Computed values

According to WC, a neutral O monovacancy (VO) in a sheet of SrO4Cl2 (supercell size: 28 atoms, reference: pure elements) has a formation energy of 0.33 eV.
According to r2SCAN+rVV10, a neutral Mn monovacancy (VMn) in manganese hexafluorotitanate [Fm-3m] (32-atom simulation cell) has a net spin moment of the cell of 13 μB and a largest spin moment on one atom of 3.814 μB.
According to LDA, Pb6Te3SeBr4 [P1] (remark: doubtful: it includes the strain energy of another functional's geometry) has an energy of mixing from Pb3Te2Br2 and Pb3Se2Br2 in the C2/m structure of 3.578 meV/atom.
According to r2SCAN+rVV10, the (001) surface plane of Fe-Co-Pt compound Fe2CoPt3 [P2/m] (thickness t = 13.0 Å) has a computed band gap of 0.00 eV.
According to HSE06, Au2Cu2Al3InTe8 [C2] has a computed band gap of 1.38 eV.
According to BLYP+D3(BJ), the (001) surface of Ag2SeO4 [Fddd] (12.5 Å film) (remark: doubtful: it includes the strain energy of another functional's geometry) has a surface energy of 0.69 J/m².
At the r2SCAN level, a Mo dopant on a Cr site (MoCr) in K2BaCr2O8 (potassium barium chromium oxide) [R-3m] (on 1 of 4 sublattice sites) shows a lattice constant a of 5.787 Å, a lattice constant c of 21.50 Å, a mean distance from the doped site to its 4 nearest neighbours of 1.768 Å and a change in volume per atom of 2.553 %.
At the MS1 level, Ce3SnS8 (cerium tin sulfide) [Pm-3m] shows a formation energy of -1.30 eV per atom.
At the BEEF-vdW level, the (10-10) surface plane of Er-Ni-Al compound ErNiAl [P-62m] (thickness t = 6.0 Å) shows a net magnetic moment of 0.82 μB per atom.
According to r2SCAN, the (101) surface plane of Zr-Al compound Zr5Al3 [I4/mcm] (thickness t = 4.8 Å) has a mean distance to the nearest neighbour of 2.801 Å, a distance between the film's outermost nuclei of 3.460 Å and a shortest distance between two atoms of 2.729 Å.
At the r2SCAN level, In2BiSbS4 [P2/m] shows a density of states within about 0.4 eV of the Fermi level of 0.155 states/eV per atom and an energy of mixing from InBiS2 and InSbS2 in the R-3m structure of -1.412 meV/atom.
According to PET-OMat-S (machine-learned potential), a neutral Hf monovacancy (VHf) (next to 2 B and 4 C) in Hf4BC3 [Pm-3m] (supercell size: 32 atoms, reference: pure elements) has a formation energy of 8.50 eV.
According to HSE06, the (110) surface of Hf2PdCu [P4/mmm] (9.2 Å film) has a density of states within about 0.2 eV of the Fermi level of 0.761 states/eV per atom.
At the HSE06 level, ordered NbAs0.25P0.75 [Cm] shows a density of states within about 0.4 eV of the Fermi level of 0.147 states/eV per atom.
According to PBEsol+DMFT, a Ga dopant on a Fe site (GaFe) (next to 8 Fe) in D03 Fe3Ge (on 1 of 24 sublattice sites) has a largest lasting moment of a d shell in the paramagnet of 2.422 μB and a largest instantaneous moment of a d shell of 2.660 μB.
According to WC, a Pb dopant on a Ga site (PbGa) (next to 12 Ga) in Hf-Ga compound HfGa7 [Fm-3m] (on 1 of 28 sublattice sites) has a density of states within about 0.4 eV of the Fermi level of 0.469 states/eV per atom.
According to r2SCAN+rVV10, a sheet of SnGeSb4Te8 [C2/m] (2 layers) (remark: doubtful) has a hole mass (harmonic mean over directions) of 0.254 m_e.
According to HSE06, the (10-10) surface plane of Pt-Ag compound PtAg5 [P-62m] (thickness t = 17.0 Å) (remark: doubtful: it includes the strain energy of another functional's geometry) has a surface energy of 0.89 J/m².
According to sX-LDA, a Ge dopant on a Sb site (GeSb) in Sr3BSbO3 [P63/mmc] (on 1 of 6 sublattice sites) has a computed widest gap near the Fermi level of 1.572 eV, a computed gap between filled and empty levels of 0.152 eV, a net spin moment of the cell of 1 μB and a largest spin moment on one atom of 0.286 μB.
According to HSE06, Bi substituting for Al in purple plague (AuAl2) [Fm-3m] (1 in 32) has a density of states within about 0.4 eV of the Fermi level of 0.279 states/eV per atom.
At the r2SCAN+D3(BJ) level, a Cd dopant on a Bi site (CdBi) (site 2 of 2) in Bi2O2ClBr [P4mm] (on 1 of 8 sublattice sites) shows a substitution energy of 1.94 eV.
According to r2SCAN, a neutral Cr-on-Mg antisite (CrMg) (next to 1 Cr, 1 Ga and 10 Mg) in Mg-Cr-Ga compound Mg14CrGa [P-6m2] (32-atom simulation cell) has a mean outward shift of the defect site's first shell of neighbours of -0.024 Å and a largest shift of a host atom of 0.103 Å.
At the LDA level, GdRuSi [P4/nmm] shows a net magnetic moment of 2.41 μB per atom. Experiment gives it a saturation moment per atom of 2.3 μB (CeFeSi type, 4 K, approximate, field-oriented free powder, magnetometry).
According to TASK, a two-dimensional structure of Sn2GeS2Se4 has a computed widest gap near the Fermi level of 1.165 eV and a computed gap between filled and empty levels of 1.165 eV.